formula & symmetry & functional & result \\
\hline
V$_3$AlB$_4$ & #47 & DFT (r2SCAN) & volume dependence of the magnetic moment, ∂ln m/∂ln V 3.33; bulk modulus 232 GPa \\
Ba$_3$MnUS$_6$ & #167 & r2SCAN+rVV10 & m$_e$* 27.00 m_0 \\
Hf$_2$VAuN & #123 & DFT (r2SCAN) & CIELAB lightness 76; colour parameter a* -1; CIELAB b* -4; C*$_{ab}$ 4 \\
CoAs$_2$ & #61 & r2SCAN shifted to the HSE06 gap & refractive index at 589 nm for light polarized along a 5.22; refractive index n along [010] at λ = 589 nm 5.23; refractive index for 589 nm light polarised parallel to the c-axis 5.74 \\
CsPu$_3$F$_{10}$ & #8 & DFT (r2SCAN) & density 7.71 g cm⁻³ \\
Rb$_2$AgCl$_3$ & #62 & r2SCAN + SOC & valence-band spin splitting Δ$_v$ 0.00 meV; spin-splitting parameter α of the valence band 0.00 eV Å; conduction-band spin splitting Δ$_c$ 0.00 meV; conduction band spin splitting parameter α$_c$ 0.00 eV Å \\
Cu$_2$Ga$_2$TeS$_3$ & #5 & DFT (r2SCAN) & electron DOS effective mass 0.16 m_0; effective DOS N$_c$ (T = 300 K) 1.6e+18 cm^-3; gap to the next-higher conduction band 1.25 eV; m$_h$ 0.66 m_0; m*$_{DOS}$,h 0.81 m_0; 300 K effective density of valence-band states N$_V$ 1.8e+19 cm^-3 \\
Cu$_2$AlGeTe$_4$ & #121 & r2SCAN+rVV10 & formation energy per atom -0.18 eV atom⁻¹ \\